Computed values

[r²SCAN] FrTa(AsO4)2 in C2/m: electron effective mass m* = 1.10 m_0